Computed values

| Formula | Symmetry | Theory | Result |
|---|---|---|---|
| (10-14) LaTaC₂ surface | R-3m, no. 166 | r²SCAN+rVV10 | surface energy 1.1 J/m2 |
| KInTe₂ | I4/mcm, no. 140 | r²SCAN+rVV10 | D_calc 5.01 g/cm^3; energy relative to competing phases -93 meV atom⁻¹; cohesive energy of the solid 3.03 eV atom⁻¹ |